Computed values

transition-state theory on r2SCAN+rVV10 run on bare cubic TaN(100), distorted, pyridine adsorbed, 1.54 nm² cell (remark: not checked against measurements; a structure isn't fully relaxed; the ideal slab's distortion is peculiar to this cell) finished: Ea(molecular desorption, 250 °C) in the Arrhenius rate law = 2.51 eV, base-10 logarithm of the Arrhenius A factor for non-dissociative desorption in s⁻¹ at 250 °C = 18.5, base-10 logarithm of the rate constant for desorption of the intact molecule in s⁻¹ at 150 °C = -11.4, base-10 logarithm of the rate constant for desorption of the intact molecule in s⁻¹ at 250 °C = -5.7, base-10 logarithm of the rate constant for desorption of the intact molecule in s⁻¹ at 350 °C = -1.8, base-10 logarithm of the rate constant for desorption of the intact molecule in s⁻¹ at 450 °C = 1.0
transition-state theory on rev-vdW-DF2//r2SCAN+rVV10 run on W (110), bare, HfCl4 adsorbed on a full inhibitor layer of butylsilane (bound by SiH3(nBu) → SiC4H11* + ½ H2; 4.7 per nm²), less one molecule per cell,, slab cell with a surface area of 1.48 nm² (remark: not checked against measurements; the reference layer relaxed to a lower form; with estimated vibrations) finished: Ea(molecular desorption, 250 °C) in the Arrhenius rate law = 0.45 eV, base-10 logarithm of the rate constant for desorption of the intact molecule in s⁻¹ at 150 °C = 11.1, base-10 logarithm of the rate constant for desorption of the intact molecule in s⁻¹ at 250 °C = 12.1, base-10 logarithm of the rate constant for desorption of the intact molecule in s⁻¹ at 350 °C = 12.8
transition-state theory on optB88-vdW//r2SCAN+rVV10 run on Mo (110), bare, Mo(CO)6 adsorbed on a full inhibitor layer of acetic acid (bound by AcOH → C2H3O* + O* + ½ H2; 3.9 per nm²), less one molecule per cell,, slab cell with a surface area of 1.54 nm² (remark: not checked against measurements; with estimated vibrations) finished: Ea(molecular desorption, 250 °C) in the Arrhenius rate law = 0.77 eV, base-10 logarithm of the rate constant for desorption of the intact molecule in s⁻¹ at 150 °C = 7.2, base-10 logarithm of the rate constant for desorption of the intact molecule in s⁻¹ at 250 °C = 9.0, base-10 logarithm of the rate constant for desorption of the intact molecule in s⁻¹ at 350 °C = 10.2
transition-state theory on HSE06-D3(BJ)//r2SCAN+rVV10 run on a-HfO₂ with a surface OH coverage of 6.7 per nm², tetrakis(dimethylamido)hafnium adsorbed on a full inhibitor layer of benzotriazole (bound by benzotriazole + OH* → C6H4N3* + H2O; 4.2 per nm²), slab cell with a surface area of 1.19 nm² (remark: not checked against measurements; one patch of a glass that a learned potential made; with estimated vibrations) finished: Ea(molecular desorption, 250 °C) in the Arrhenius rate law = 0.73 eV, base-10 logarithm of the rate constant for desorption of the intact molecule in s⁻¹ at 150 °C = 10.3, base-10 logarithm of the rate constant for desorption of the intact molecule in s⁻¹ at 250 °C = 12.0
transition-state theory on r2SCAN+rVV10 run on bare Ru(0001), tricarbonyl(trimethylenemethane)ruthenium adsorbed on a full inhibitor layer of 1,2-ethanedithiol (bound by ethanedithiol → C2H5S2* + ½ H2; 3.2 per nm²), less one molecule per cell,, 1.57 nm² cell (remark: not checked against measurements; the inhibitors move aside, over an unknown barrier; with estimated vibrations) finished: Ea(molecular desorption, 250 °C) in the Arrhenius rate law = 3.02 eV, base-10 logarithm of the Arrhenius A factor for non-dissociative desorption in s⁻¹ at 250 °C = 18.2, base-10 logarithm of the rate constant for desorption of the intact molecule in s⁻¹ at 150 °C = -17.8, base-10 logarithm of the rate constant for desorption of the intact molecule in s⁻¹ at 250 °C = -10.9, base-10 logarithm of the rate constant for desorption of the intact molecule in s⁻¹ at 350 °C = -6.2
transition-state theory on rev-vdW-DF2//r2SCAN+rVV10 run on Ta (110), bare, MoCl5 adsorbed on a full inhibitor layer of aniline (bound by aniline → C6H6N* + ½ H2; 2.4 per nm²), slab cell with a surface area of 1.23 nm² (remark: not checked against measurements; the adsorbed precursor is ionized, so this holds only at about one per cell; with estimated vibrations) finished: Ea(molecular desorption, 400 °C) in the Arrhenius rate law = 1.87 eV, base-10 logarithm of the rate constant for desorption of the intact molecule in s⁻¹ at 250 °C = -1.2, base-10 logarithm of the rate constant for desorption of the intact molecule in s⁻¹ at 400 °C = 2.9, base-10 logarithm of the rate constant for desorption of the intact molecule in s⁻¹ at 550 °C = 5.4
transition-state theory on HSE06-D3(BJ)//r2SCAN+rVV10 run on wurtzite CoO(0001) with 5.7 bridging OH per nm² (a model of native cobalt oxide), tricarbonyl(trimethylenemethane)ruthenium adsorbed on a full inhibitor layer of 3-hexyne (bound by hexyne + H* → C6H11*; 2.8 per nm²), less one molecule per cell,, slab cell with a surface area of 1.40 nm² (remark: not checked against measurements; with estimated vibrations) finished: Ea(molecular desorption, 250 °C) in the Arrhenius rate law = 0.56 eV, base-10 logarithm of the rate constant for desorption of the intact molecule in s⁻¹ at 150 °C = 10.8, base-10 logarithm of the rate constant for desorption of the intact molecule in s⁻¹ at 250 °C = 12.1, base-10 logarithm of the rate constant for desorption of the intact molecule in s⁻¹ at 350 °C = 13.0
transition-state theory on optB88-vdW//r2SCAN+rVV10 run on amorphous Si3N4 with 4.3 NH2 and 4.3 NH per nm², bis(ethylcyclopentadienyl)ruthenium adsorbed on a full inhibitor layer of pinacolborane (bound by HBpin + H* → BC6H12O2* + H2; 1.7 per nm²), 1.16 nm² cell (remark: not checked against measurements; one patch of a glass that a learned potential made; the slab has a lower form; with estimated vibrations) finished: Ea(molecular desorption, 250 °C) in the Arrhenius rate law = 0.87 eV, base-10 logarithm of the rate constant for desorption of the intact molecule in s⁻¹ at 150 °C = 7.8, base-10 logarithm of the rate constant for desorption of the intact molecule in s⁻¹ at 250 °C = 9.8, base-10 logarithm of the rate constant for desorption of the intact molecule in s⁻¹ at 350 °C = 11.2
transition-state theory on HSE06-D3(BJ)//r2SCAN+rVV10 run on hydroxylated rutile-type SnO₂(110) with 4.7 μ1-OH and 4.7 μ2-OH per nm², bis(ethylcyclopentadienyl)ruthenium adsorbed on a full inhibitor layer of (dimethylamino)trimethylsilane (bound by SiMe3(NMe2) + H* → SiC3H9* + C2H7N; 2.3 per nm²), less one molecule per cell,, slab cell with a surface area of 1.29 nm² (remark: not checked against measurements; sensitive to the slab's thickness; with estimated vibrations) finished: Ea(molecular desorption, 250 °C) in the Arrhenius rate law = 0.90 eV, base-10 logarithm of the rate constant for desorption of the intact molecule in s⁻¹ at 150 °C = 7.5, base-10 logarithm of the rate constant for desorption of the intact molecule in s⁻¹ at 250 °C = 9.6, base-10 logarithm of the rate constant for desorption of the intact molecule in s⁻¹ at 350 °C = 10.9
transition-state theory on r2SCAN+rVV10 run on a-SiO₂ with a surface OH coverage of 4.1 per nm², HfCl4 adsorbed on a full inhibitor layer of (tert-butyl)(dimethylamino)dimethylsilane (bound by SiMe2(tBu)(NMe2) + H* → SiC6H15* + C2H7N; 2.1 per nm²), less one molecule per cell,, slab cell with a surface area of 1.45 nm² (remark: not checked against measurements; one patch of a glass that a learned potential made; the slab has a lower form; with estimated vibrations) finished: Ea(molecular desorption, 250 °C) in the Arrhenius rate law = 1.16 eV, base-10 logarithm of the Arrhenius A factor for non-dissociative desorption in s⁻¹ at 250 °C = 18.0, base-10 logarithm of the rate constant for desorption of the intact molecule in s⁻¹ at 150 °C = 4.3, base-10 logarithm of the rate constant for desorption of the intact molecule in s⁻¹ at 250 °C = 6.9, base-10 logarithm of the rate constant for desorption of the intact molecule in s⁻¹ at 350 °C = 8.7
transition-state theory on optB88-vdW//r2SCAN+rVV10 run on Rh (111), bare, MoCl5 adsorbed on a full inhibitor layer of (dimethylamino)trimethylsilane (bound by SiMe3(NMe2) → SiC5H14N* + ½ H2; 2.0 per nm²), slab cell with a surface area of 0.99 nm² (remark: not checked against measurements; its electronic state is in doubt; r2SCAN+rVV10's magnetism here may be an artefact; the inhibitors move aside, over an unknown barrier; with estimated vibrations) finished: Ea(molecular desorption, 400 °C) in the Arrhenius rate law = 3.37 eV, base-10 logarithm of the rate constant for desorption of the intact molecule in s⁻¹ at 250 °C = -14.1, base-10 logarithm of the rate constant for desorption of the intact molecule in s⁻¹ at 400 °C = -6.9, base-10 logarithm of the rate constant for desorption of the intact molecule in s⁻¹ at 550 °C = -2.3
transition-state theory on r2SCAN+rVV10 run on (0001) face of 4H-SiC with a single OH on every outermost silicon, bis(ethylbenzene)molybdenum adsorbed, slab cell with a surface area of 0.98 nm² (remark: not checked against measurements; an electron probably moves on adsorption; on the hexagonally stacked one of this polytype's two terraces) finished: Ea(molecular desorption, 250 °C) in the Arrhenius rate law = 0.80 eV, base-10 logarithm of the Arrhenius A factor for non-dissociative desorption in s⁻¹ at 250 °C = 18.1, base-10 logarithm of the rate constant for desorption of the intact molecule in s⁻¹ at 150 °C = 8.6, base-10 logarithm of the rate constant for desorption of the intact molecule in s⁻¹ at 250 °C = 10.4, base-10 logarithm of the rate constant for desorption of the intact molecule in s⁻¹ at 350 °C = 11.6, base-10 logarithm of the rate constant for desorption of the intact molecule in s⁻¹ at 450 °C = 12.5
transition-state theory on r2SCAN+rVV10 run on Co (0001), bare, MoCl5 adsorbed on a full inhibitor layer of trimethoxy(propyl)silane (bound by Si(nPr)(OMe)3 → SiC6H15O3* + ½ H2; 1.4 per nm²), less one molecule per cell,, slab cell with a surface area of 1.47 nm² (remark: not checked against measurements; with estimated vibrations) finished: Ea(molecular desorption, 400 °C) in the Arrhenius rate law = 4.78 eV, base-10 logarithm of the Arrhenius A factor for non-dissociative desorption in s⁻¹ at 400 °C = 17.9, base-10 logarithm of the rate constant for desorption of the intact molecule in s⁻¹ at 250 °C = -28.2, base-10 logarithm of the rate constant for desorption of the intact molecule in s⁻¹ at 400 °C = -17.9, base-10 logarithm of the rate constant for desorption of the intact molecule in s⁻¹ at 550 °C = -11.4
transition-state theory on optB88-vdW//r2SCAN+rVV10 run on amorphous Al2O3 with 7.2 OH per nm², MoCl5 adsorbed on a full inhibitor layer of FC6H4NH2 (bound by FC6H4NH2 + OH* → C6H5NF* + H2O; 3.6 per nm²), 1.11 nm² cell (remark: not checked against measurements; one patch of a glass that a learned potential made; the adsorbed precursor is ionized, so this holds only at about one per cell; the slab has a lower form; with estimated vibrations) finished: Ea(molecular desorption, 400 °C) in the Arrhenius rate law = 0.89 eV, base-10 logarithm of the rate constant for desorption of the intact molecule in s⁻¹ at 250 °C = 8.0, base-10 logarithm of the rate constant for desorption of the intact molecule in s⁻¹ at 400 °C = 9.9, base-10 logarithm of the rate constant for desorption of the intact molecule in s⁻¹ at 550 °C = 11.1
transition-state theory on r2SCAN+rVV10 run on disordered RuO2 layer on Ru(0001), with 3.8 OH per nm² (a model of ruthenium's native oxide), H2O adsorbed on a full inhibitor layer of acetylacetone (enol) (bound by Hacac + OH* → C5H7O2* + H2O; 2.5 per nm²), 1.57 nm² cell (remark: this method missed its lab check on layers' densities and losses; one patch of a glass that a learned potential made) finished: Ea(molecular desorption, 250 °C) in the Arrhenius rate law = 1.16 eV, base-10 logarithm of the Arrhenius A factor for non-dissociative desorption in s⁻¹ at 250 °C = 17.1, base-10 logarithm of the rate constant for desorption of the intact molecule in s⁻¹ at 150 °C = 3.2, base-10 logarithm of the rate constant for desorption of the intact molecule in s⁻¹ at 250 °C = 5.8, base-10 logarithm of the rate constant for desorption of the intact molecule in s⁻¹ at 350 °C = 7.6, base-10 logarithm of the rate constant for desorption of the intact molecule in s⁻¹ at 450 °C = 8.9
transition-state theory on HSE06-D3(BJ)//r2SCAN+rVV10 run on amorphous Ta₂O₅ with adsorbed O-Mo(PhEt)(PhEt·H)* (OH density 4.7 per nm²) from the addition of bis(ethylbenzene)molybdenum to O-H* with no gas-phase byproduct, H2 adsorbed, slab cell with a surface area of 1.27 nm² (remark: not checked against measurements; includes a rearrangement of the surface; one patch of a glass that a learned potential made; the precursor's own reaction is doubtful; the slab has a lower form) finished: Ea(molecular desorption, 250 °C) in the Arrhenius rate law = 0.11 eV, base-10 logarithm of the rate constant for desorption of the intact molecule in s⁻¹ at 150 °C = 11.6, base-10 logarithm of the rate constant for desorption of the intact molecule in s⁻¹ at 250 °C = 11.9, base-10 logarithm of the rate constant for desorption of the intact molecule in s⁻¹ at 350 °C = 12.1, base-10 logarithm of the rate constant for desorption of the intact molecule in s⁻¹ at 450 °C = 12.2
transition-state theory on optB88-vdW//r2SCAN+rVV10 run on TiN(111) surface with a full O monolayer at bulk-continuation N sites, one in three O present as O-H, bis(ethylbenzene)molybdenum adsorbed, slab cell with a surface area of 1.62 nm² (remark: not checked against measurements) finished: Ea(molecular desorption, 250 °C) in the Arrhenius rate law = 1.38 eV, base-10 logarithm of the rate constant for desorption of the intact molecule in s⁻¹ at 150 °C = 2.0, base-10 logarithm of the rate constant for desorption of the intact molecule in s⁻¹ at 250 °C = 5.2, base-10 logarithm of the rate constant for desorption of the intact molecule in s⁻¹ at 350 °C = 7.3, base-10 logarithm of the rate constant for desorption of the intact molecule in s⁻¹ at 450 °C = 8.8
transition-state theory on rev-vdW-DF2//r2SCAN+rVV10 run on Ir (111), bare, MoO2Cl2 adsorbed on a full inhibitor layer of aniline (bound by aniline → aniline*; 1.3 per nm²), slab cell with a surface area of 1.59 nm² (remark: not checked against measurements; with estimated vibrations) finished: Ea(molecular desorption, 400 °C) in the Arrhenius rate law = 2.22 eV, base-10 logarithm of the rate constant for desorption of the intact molecule in s⁻¹ at 250 °C = -3.5, base-10 logarithm of the rate constant for desorption of the intact molecule in s⁻¹ at 400 °C = 1.3, base-10 logarithm of the rate constant for desorption of the intact molecule in s⁻¹ at 550 °C = 4.3
transition-state theory on r2SCAN+rVV10 run on clean C54-TiSi₂(001) surface, bis(ethylbenzene)molybdenum adsorbed, slab cell with a surface area of 1.57 nm² (remark: not checked against measurements; a structure isn't fully relaxed; the adsorbed molecule has a nearly broken bond; the slab has a lower form) finished: Ea(molecular desorption, 250 °C) in the Arrhenius rate law = 2.77 eV, base-10 logarithm of the Arrhenius A factor for non-dissociative desorption in s⁻¹ at 250 °C = 19.8, base-10 logarithm of the rate constant for desorption of the intact molecule in s⁻¹ at 150 °C = -13.3, base-10 logarithm of the rate constant for desorption of the intact molecule in s⁻¹ at 250 °C = -6.9, base-10 logarithm of the rate constant for desorption of the intact molecule in s⁻¹ at 350 °C = -2.7, base-10 logarithm of the rate constant for desorption of the intact molecule in s⁻¹ at 450 °C = 0.4
transition-state theory on r2SCAN+rVV10 run on clean NiSi(010) (Pnma setting, b the shortest axis), tetrakis(dimethylamido)hafnium adsorbed on a full inhibitor layer of butanethiol (bound by BuSH → C4H9S* + H*; 4.4 per nm²), slab cell with a surface area of 1.13 nm² (remark: not checked against measurements; crowded by its periodic images; the slab has a lower form; with estimated vibrations) finished: Ea(molecular desorption, 250 °C) in the Arrhenius rate law = 0.66 eV, base-10 logarithm of the Arrhenius A factor for non-dissociative desorption in s⁻¹ at 250 °C = 19.1, base-10 logarithm of the rate constant for desorption of the intact molecule in s⁻¹ at 150 °C = 11.2, base-10 logarithm of the rate constant for desorption of the intact molecule in s⁻¹ at 250 °C = 12.8
transition-state theory on optB88-vdW//r2SCAN+rVV10 run on Cu (111), bare, H2O adsorbed on a full inhibitor layer of isopropanol (bound by iPrOH → C3H7O* + ½ H2; 3.4 per nm²), slab cell with a surface area of 1.48 nm² (remark: r2SCAN+rVV10 missed its lab check on layers' densities and losses) finished: Ea(molecular desorption, 250 °C) in the Arrhenius rate law = 0.25 eV, base-10 logarithm of the rate constant for desorption of the intact molecule in s⁻¹ at 150 °C = 11.1, base-10 logarithm of the rate constant for desorption of the intact molecule in s⁻¹ at 250 °C = 11.7, base-10 logarithm of the rate constant for desorption of the intact molecule in s⁻¹ at 350 °C = 12.0, base-10 logarithm of the rate constant for desorption of the intact molecule in s⁻¹ at 450 °C = 12.3
transition-state theory on optB88-vdW//r2SCAN+rVV10 run on clean CoSi₂(111) surface with Si-Co-Si trilayer termination, MoO2Cl2 adsorbed on a full inhibitor layer of aniline (bound by aniline → C6H6N* + H*; 3.6 per nm²), slab cell with a surface area of 1.10 nm² (remark: not checked against measurements; with estimated vibrations) finished: Ea(molecular desorption, 400 °C) in the Arrhenius rate law = 0.59 eV, base-10 logarithm of the rate constant for desorption of the intact molecule in s⁻¹ at 250 °C = 10.7, base-10 logarithm of the rate constant for desorption of the intact molecule in s⁻¹ at 400 °C = 12.0, base-10 logarithm of the rate constant for desorption of the intact molecule in s⁻¹ at 550 °C = 12.8
transition-state theory on optB88-vdW//r2SCAN+rVV10 run on hydroxylated monoclinic ZrO2(-111), with 4.5 bridging OH per nm², (1,3-cyclohexadiene)(p-cymene)ruthenium adsorbed, 1.33 nm² cell (remark: not checked against measurements) finished: Ea(molecular desorption, 250 °C) in the Arrhenius rate law = 1.18 eV, base-10 logarithm of the rate constant for desorption of the intact molecule in s⁻¹ at 150 °C = 4.7, base-10 logarithm of the rate constant for desorption of the intact molecule in s⁻¹ at 250 °C = 7.4, base-10 logarithm of the rate constant for desorption of the intact molecule in s⁻¹ at 350 °C = 9.2, base-10 logarithm of the rate constant for desorption of the intact molecule in s⁻¹ at 450 °C = 10.5